First-principles data

Si, Co interstitial complexed with a substitutional B atom, charge 0, spin 1, about C3v symmetry, nucleus: Si with 4 Si at 2.35 to 2.37 Å, 4.63 Å from the atom with the most spin, mean of 3 alike / PBEsol on HSE06 geometries / net spin within the atom's Voronoi cell: 0.015 electrons